crystal; case; theory; remark; reaction energy (from the separated reactants to the adsorbed products) [eV]
amorphous HfO2 with 6.7 OH per nm²; "reaction HfCl4 → HfCl3* + Cl* at a full inhibitor layer of HCOOH (bound by HCOOH + OH* → CHO2* + H2O; 6.7 per nm²), 1.19 nm² cell"; r²SCAN+rVV10; "not checked against measurements; one patch of a glass that a learned potential made; other bonds change too"; 0.00